Computed values

r2SCAN+U gives cesium gadolinium manganese oxide (CsGdMnO3) in Cmcm, no. 63 a computed band gap of 2.36 eV.
hybrid DFT (HSE06) gives calcium vanadium oxide (CaV4O8) in C2/m, no. 12 a computed band gap of 1.80 eV.
DFT (r2SCAN) gives PmO(OH) in P21/m (remark: 4f levels left out) a computed band gap of 4.44 eV.
r2SCAN+rVV10 predicts that cesium calcium neptunium sulfide (Cs3CaNp3S8) in R-3m, no. 166 has a computed band gap of 0.00 eV.